Calculated properties

According to r²SCAN+SOC, C2 N3 Nb2 Ta3 (P3m1) has a near-Fermi-level density of states (DOS, window half-width ≈ 0.4 eV) of 0.432 states/eV per atom.

At the DFT (PBEsol) level, a neutral Ni antisite on the Ga site in B1 Ga1 La1 Ni3 (P3̄1m) (36-atom simulation cell) shows a near-Fermi-level density of states (DOS, window half-width ≈ 0.4 eV) of 0.584 states/eV per atom.

At the HISS level, Ti8ZnSb2 (C2/m) shows a near-Fermi-level density of states (DOS, window half-width ≈ 0.4 eV) of 0.637 states/eV per atom.

At the DFT (PBEsol) level, a neutral La vacancy (next to 6 P) in La5 P4 Sb1 (C2/m) (30-atom simulation cell) shows a near-Fermi-level density of states (DOS, window half-width ≈ 0.4 eV) of 0.535 states/eV per atom.

According to DFT-LDA, Ti₂ZnN MAX phase has a near-Fermi-level density of states (DOS, window half-width ≈ 0.4 eV) of 0.561 states/eV per atom.

At the BEEF-vdW level, Ge6 Ti5 Zr5 (Amm2) shows a near-Fermi-level density of states (DOS, window half-width ≈ 0.4 eV) of 0.661 states/eV per atom.

According to optB88-vdW, As2 Cs1 Ru2 (I4/mmm) has a near-Fermi-level density of states (DOS, window half-width ≈ 0.4 eV) of 0.755 states/eV per atom.

At the DFT-LDA level, B1 Mg2 Ni3 (R3̄m) shows a near-Fermi-level density of states (DOS, window half-width ≈ 0.4 eV) of 0.486 states/eV per atom.

At the r2SCAN meta-GGA level, La6Pt4CuAuIn6 (P-62m) shows a near-Fermi-level density of states (DOS, window half-width ≈ 0.4 eV) of 0.563 states/eV per atom and a ΔH_mix relative to La₃Pt₂CuIn₃ (P6̄2m) and La₃Pt₂AuIn₃ (P6̄2m) of 1.253 meV atom⁻¹.

According to DFT (PBEsol), a Si-for-Ge substitution in Cu3 Ge1 Mg2 (R3̄m) (1 in every 4 substituted) has a near-Fermi-level density of states (DOS, window half-width ≈ 0.4 eV) of 0.263 states/eV per atom.

At the HSE06 hybrid DFT level, a neutral La-on-In antisite in La3Rh2In3 (P31m) (24-atom cell) shows a near-Fermi-level density of states (DOS, window half-width ≈ 0.4 eV) of 0.588 states/eV per atom.

According to r²SCAN-L, Y2Cu4AlGe3 (P-4m2) has a near-Fermi-level density of states (DOS, window half-width ≈ 0.4 eV) of 0.326 states/eV per atom.

At the HSE06 hybrid DFT level, a neutral Si vacancy (site 2 of 3) in Ag1 Au3 La2 Si4 (P4̄m2) (30-atom simulation cell) shows a near-Fermi-level density of states (DOS, window half-width ≈ 0.4 eV) of 0.292 states/eV per atom.

At the optB86b-vdW level, Al1 Hf1 N1 Ti2 (Cmcm) shows a near-Fermi-level density of states (DOS, window half-width ≈ 0.4 eV) of 0.584 states/eV per atom.

At the r2SCAN meta-GGA level, a neutral N vacancy (next to 2 Hf and 3 Zr) in Hf4 N8 Zr3 (C2/m) (30-atom simulation cell) shows a near-Fermi-level density of states (DOS, window half-width ≈ 0.4 eV) of 0.225 states/eV per atom.

According to DFT (PBEsol), Ti4N2AsSb (P-6m2) has a near-Fermi-level density of states (DOS, window half-width ≈ 0.4 eV) of 0.524 states/eV per atom.

At the N12 level, a Sr-for-Ba substitution in Al2 Ba1 Pd1 Pt1 (Cmme) (1 in every 6 substituted) shows a near-Fermi-level density of states (DOS, window half-width ≈ 0.4 eV) of 0.577 states/eV per atom.

According to r2SCAN meta-GGA, Al3 Ba6 Ga1 Ge2 Si2 (P1) has a near-Fermi-level density of states (DOS, window half-width ≈ 0.4 eV) of 0.406 states/eV per atom and a ΔH_mix relative to Ba₃Al₂GeSi (C2/c) and Ba₃Ga₂GeSi (C2/c) of -1.218 meV atom⁻¹.

According to DFT (PBEsol), Sb substituting for Sn in Mg3Au4Sn (Im-3m) (1 in 4) has a near-Fermi-level density of states (DOS, window half-width ≈ 0.4 eV) of 0.287 states/eV per atom.

According to r2SCAN meta-GGA, a neutral Ba vacancy (12-fold site) in Ba6RhSb2 (P31m) (27-atom cell) has a near-Fermi-level density of states (DOS, window half-width ≈ 0.4 eV) of 0.695 states/eV per atom.

At the r²SCAN-L level, Sr2MgIr4Sb3 (P-4m2) shows a near-Fermi-level density of states (DOS, window half-width ≈ 0.4 eV) of 0.523 states/eV per atom.

According to r2SCAN meta-GGA, MgAg12Sn3 (P4/mmm) has a near-Fermi-level density of states (DOS, window half-width ≈ 0.4 eV) of 0.299 states/eV per atom.

According to DFT (PBEsol), BaCa3Pt6Cu2 (R3m) has a near-Fermi-level density of states (DOS, window half-width ≈ 0.4 eV) of 0.476 states/eV per atom, a modulus of rigidity (Hill average) of 50.86 GPa, an aggregate Young's modulus Y (VRH) of 134.2 GPa, a highest zone-center phonon frequency of the computed cell of 244.0 cm^-1, a ΔH_mix relative to Ca₂Pt₃Cu (R3̄m) and Ba₂Pt₃Cu (R3̄m) of 16.48 meV atom⁻¹ and a Voigt-Reuss-Hill Poisson ratio ν_VRH of 0.320.

According to DFT (PBEsol), Fe4 Mo1 (P1̄) has a near-Fermi-level density of states (DOS, window half-width ≈ 0.4 eV) of 0.798 states/eV per atom, a spin polarization P close to the Fermi level of 5.99 %, a modulus of rigidity (Hill average) of 97.72 GPa, an aggregate Young's modulus Y (VRH) of 256.9 GPa, a maximum site-projected spin moment of 2.186 μB and a Voigt-Reuss-Hill Poisson ratio ν_VRH of 0.315.